Calculated properties

When Rb substituting for K (next to 3 As, 6 K and 1 P) in K4ZnAsP (R3m) (1 in 16) is calculated with DFT (r2SCAN), the a is 5.694 Å, the c is 26.60 Å, the doped-site bond distance d_avg, averaged over the 10 nearest neighbours is 3.741 Å and the atomic volume change ΔΩ/Ω_0 is 0.798 %.
When HfPdCu (I4mm) is calculated with BLYP, the computed band-gap energy is 0.00 eV.
We ran hybrid DFT (HSE06) on a (0001)-oriented Pt2Cu surface (P63/mmc) (6.6 Å thin film) (remark: doubtful: it includes the strain energy of another functional's geometry) and found that its E_surf is 0.97 J/m2.
As measured, undoped HgSe (F-43m) has a band gap of 0.0 eV (zero-gap material). When the Ge_Se defect in cinnabar-type mercuric selenide (substitution level 1/12) is calculated with HSEsol, the computed largest energy gap near the Fermi level is 0.591 eV and the computed gap between the highest occupied and lowest unoccupied levels is 0.591 eV.
We ran r²SCAN+rVV10 on a (11-20)-oriented Na2LiCoH6 surface (P-3m1) (10.0 Å thin film) and found that its computed band-gap energy is 1.84 eV.
When Y2ScNiZn2 (P2/m) is calculated with MACE-MPA-0 (machine-learned potential), the average volume per atom is 20.4 Å³ per atom.
When the (010) surface of RbNa2Bi (Pmmn) (10.8 Å film) is calculated with PET-OMat-S (machine-learned potential), the E_surf is 0.23 J/m2.
We ran hybrid DFT (HSE06) on a (010)-oriented Fe2Zr3Si4 surface (C2/m) (5.8 Å thin film) (remark: doubtful: it includes the strain energy of another functional's geometry) and found that its E_surf is 1.44 J/m2.
We ran vdW-DF3-opt1 on the W_Hf defect in HfTi4C5 (R-3m) (substitution level 1/4) and found that its average DOS within approximately ±0.4 eV of the Fermi level is 0.192 states/eV per atom.
We ran rev-vdW-DF2 on LaPtGe2 (Cmcm) (remark: doubtful: it includes the strain energy of another functional's geometry) and found that its enthalpy of formation is -0.96 eV/atom.
We ran hybrid DFT (HSE06) on a neutral Sb vacancy in Y5Au2Sb (I4/mcm) (32-atom cell) and found that its average DOS within approximately ±0.4 eV of the Fermi level is 0.646 states/eV per atom.
We ran BEEF-vdW on the (010) surface of PbCdOCl2 (P21/c) (18.1 Å film) (remark: doubtful: it includes the strain energy of another functional's geometry) and found that its E_surf is 0.20 J/m2.